Within PBE, ordered ZnS0.5Te0.5 in R3m, rhombohedral is found to have a calculated smallest direct gap of 0.282 eV.

α-magnesium hydride in P42/mnm, tetragonal (+1% axial strain along [110] at fixed cross-section) was studied in PBE0, where its calculated smallest direct gap equals 6.460 eV.

rock-salt BaS in Fm-3m (+1.5% biaxial strain in the (111) plane, other dimensions held) was studied in GLLB-SC, where its calculated smallest direct gap equals 4.717 eV. Experimentally, unstrained BaS (NaCl structure, Fm-3m) has a smallest direct gap of 3.94 eV (2 K, at X).

hexagonal zinc selenide was studied in optB88-vdW, where its calculated smallest direct gap equals 1.173 eV. Experiment gives it a band gap of 2.8 eV (wurtzite, 0 K, direct).